near-interface oxygen vacancy in the a-Al2O3/ZnO(11-20) stack, 0.5 Å into the amorphous Al2O3 from interface 1, total charge +2, reaction: H in the O vacancy + H on a nearby anion → the vacancy + H2 | r2SCAN + harmonic transition-state theory (remark: one path at one site in one model; the products have a lower arrangement; only H's modes are counted; no tunnelling; not checked against measurements) | kinetic isotope effect on the reverse rate, hydrogen over deuterium (at 125 °C): 2.2 | kinetic isotope effect on the reverse rate, hydrogen over deuterium (at 400 °C): 1.9
near-interface Ga dangling bond with three N back-bonds at Al2SiO5/GaN(0001), 0.9 Å into the GaN from interface 1, the Ga face, (0001), of GaN against Al2SiO5, total charge +1, reaction: Ga-H + H on an anion → bare Ga + H2 | r2SCAN + harmonic transition-state theory (remark: one path at one site in one model; only H's modes are counted, with one too many at the saddle; no tunnelling; not checked against measurements) | kinetic isotope effect on the reverse rate, hydrogen over deuterium (at 125 °C): 1.3 | kinetic isotope effect on the reverse rate, hydrogen over deuterium (at 400 °C): 1.3
Si dangling bond backed by two C and one N near the nitrided SiO2/4H-SiC(11-20) interface, 0.6 Å into the 4H-SiC from interface 1, total charge 0, reaction: Si• + H2O → Si-OH + H | r2SCAN + harmonic transition-state theory (remark: one path at one site in one model; an end point may not be fully relaxed; more than one step, with one saddle converged; the path dips below its end; only H's modes are counted; no tunnelling; not checked against measurements) | kinetic isotope effect on the reverse rate, hydrogen over deuterium (at 125 °C): 1.1 | kinetic isotope effect on the reverse rate, hydrogen over deuterium (at 400 °C): 1.3
oxygen vacancy (V_O) close to the interface between amorphous Al2O3 and amorphous InGa3Zn2O8, 1.7 Å into the amorphous InGa3Zn2O8 from interface 2, total charge +2, reaction: H in the O vacancy + H on a nearby anion → the vacancy + H2 | r2SCAN + harmonic transition-state theory (remark: one path at one site in one model; may include a change elsewhere in the stack; only H's modes are counted, with one too many at the saddle; no tunnelling; not checked against measurements) | kinetic isotope effect on the reverse rate, hydrogen over deuterium (at 125 °C): 0.6 | kinetic isotope effect on the reverse rate, hydrogen over deuterium (at 400 °C): 0.9
a Si dangling bond (backed by three Si) near the interface of HfO2 on Si(001), 0.7 Å into the Si from interface 2, the lower (001) face of Si against HfO2, total charge 0, reaction: Si• + HCl → Si-Cl + H | r2SCAN + harmonic transition-state theory (remark: one path at one site in one model; the released atom ends up bonded, not free; the products have a lower arrangement; only H's modes are counted; no tunnelling; not checked against measurements) | kinetic isotope effect on the reverse rate, hydrogen over deuterium (at 125 °C): 2.4 | kinetic isotope effect on the reverse rate, hydrogen over deuterium (at 400 °C): 1.8
near-interface N vacancy in Al2O3/GaN(0001), 0.9 Å into the GaN from interface 2, the N face, (000-1), of GaN against Al2O3, total charge +2, reaction: H in the N vacancy → the vacancy + H on a nearby anion | r2SCAN + harmonic transition-state theory (remark: one path at one site in one model; the products have a lower arrangement; only H's modes are counted; no tunnelling; not checked against measurements) | kinetic isotope effect on the reverse rate, hydrogen over deuterium (at 125 °C): 4.2 | kinetic isotope effect on the reverse rate, hydrogen over deuterium (at 400 °C): 2.5
normal O site near the interface of an amorphous HfO2 film on amorphous InGa3Zn2O8, 0.7 Å into the amorphous InGa3Zn2O8 from interface 2, total charge +1, reaction: O-H → H on another O, sought towards the channel's middle | r2SCAN + harmonic transition-state theory (remark: one path at one site in one model; an end point may not be fully relaxed; the path dips below its end; the products have a lower arrangement; only H's modes are counted, with one too many at the saddle; no tunnelling; not checked against measurements) | kinetic isotope effect on the reverse rate, hydrogen over deuterium (at 125 °C): 1.1 | kinetic isotope effect on the reverse rate, hydrogen over deuterium (at 400 °C): 1.1
normal O site near the interface of an amorphous Al2O3 film on amorphous InGaZnO4, 3.1 Å into the amorphous Al2O3 from interface 2, total charge +1, reaction: O-H → H on another O, sought towards the channel's middle | r2SCAN + harmonic transition-state theory (remark: one path at one site in one model; may include a change elsewhere in the stack; an end point may not be fully relaxed; the products have a lower arrangement; only H's modes are counted; no tunnelling; not checked against measurements) | kinetic isotope effect on the reverse rate, hydrogen over deuterium (at 125 °C): 3.6 | kinetic isotope effect on the reverse rate, hydrogen over deuterium (at 400 °C): 2.3